r2SCAN on HSE06 geometries gives Al on Zr's site next to W on Hf's site in HfZrO4 in Pc (polar orthorhombic phase, Hf and Zr in alternate (001) planes, charge -1, spin 1, about C1 symmetry, nucleus: Hf with 7 O at 2.05 to 2.24 Å, 3.46 Å from the atom with the most spin) a site spin magnetisation (Voronoi-cell integration) of 0.004 electrons.

PBEsol on HSE06 geometries predicts that the Sn(Hf)–Ti(Hf) complex in monoclinic HfO2 (charge -1, spin 1/2, about C1 symmetry, nucleus: Hf with 7 O at 2.05 to 2.25 Å, 3.38 Å from the atom with the most spin) has a site spin magnetisation (Voronoi-cell integration) of 0.006 electrons.

r2SCAN on HSE06 geometries predicts that S on O's site in monoclinic ZrO2 in P21/c (charge -1, spin 1/2, on the O site with 3 Zr at a mean 2.09 Å, about C1 symmetry, nucleus: Zr with 6 O at 2.15 to 2.29 Å and 1 S at 2.42 Å, with the most spin) has a site spin magnetisation (Voronoi-cell integration) of 0.323 electrons.

PBEsol on HSE06 geometries predicts that the Cl(C)–N(C) complex in 4H-SiC (4H polytype, charge -1, spin 1/2, on the hexagonal site of C and the hexagonal site of C, about C1 symmetry, nucleus: C with 4 Si at 1.83 to 1.89 Å, 1.83 Å from the atom with the most spin) has a site spin magnetisation (Voronoi-cell integration) of 0.031 electrons.

hybrid DFT (HSE06) gives the Sn(Si)–Co(i) complex in c-Si (charge +1, spin 1, about C2v symmetry, nucleus: Si with 4 Si at 2.35 to 2.36 Å, 4.53 Å from the atom with the most spin, mean of 4 alike) a site spin magnetisation (Voronoi-cell integration) of 0.007 electrons, an atomic s spin population ρ_s (PAW sphere) of 0.001 electrons and a p-projected spin magnetization within the atom's PAW sphere of 0.003 electrons.

r2SCAN on HSE06 geometries predicts that Cu(Ge) in diamond-cubic Ge (at the measured lattice, charge -1, spin 1, about C3v symmetry, nucleus: Ge with 4 Ge at 2.45 to 2.46 Å, 3.96 Å from the atom with the most spin, mean of 6 alike) (remark: the ground state is unsure; probably depends on the cell's size; sensitive to the k-mesh) has a site spin magnetisation (Voronoi-cell integration) of 0.040 electrons.

PBEsol on HSE06 geometries gives the C(O)–K(i) complex in alpha-quartz SiO2 (charge +1, spin 1, about C1 symmetry, nucleus: Si with 3 O at 1.61 to 1.63 Å and 1 C at 1.82 Å, 1.82 Å from the atom with the most spin) a site spin magnetisation (Voronoi-cell integration) of 0.041 electrons.

r2SCAN on HSE06 geometries predicts that Cr(Sn) in rutile SnO2 in P4_2/mnm (charge +2, spin 1, about C2v symmetry, nucleus: Sn with 6 O at 2.05 to 2.13 Å, 3.16 Å from the atom with the most spin, mean of 2 alike) has a site spin magnetisation (Voronoi-cell integration) of 0.012 electrons.